LAK with a full core hole on r2SCAN geometries predicts that an O atom (neighbours Ga at 1.86 Å (which has 4 O), Zn at 2.02 Å (4 O), Zn at 2.08 Å (4 O), Zn at 2.17 Å (4 O); 2.56 Å from the defect) at an O vacancy (charge +2; the missing O was bonded to 1 In and 2 Ga; nearest metals Ga at 2.4 Å, Zn at 2.7 Å, Ga at 2.7 Å, In at 2.8 Å and Zn at 2.8 Å) in InGaZnO$_4$ quenched into the amorphous state at 3 K ps⁻¹ (remark: such values missed their lab check; a learned potential made the glass) has an oxygen K-edge absorption threshold shift ΔE relative to the same atom in the absence of the defect of -0.45 eV and an O K-edge absorption centroid shift relative to the same atom without the defect of -0.07 eV.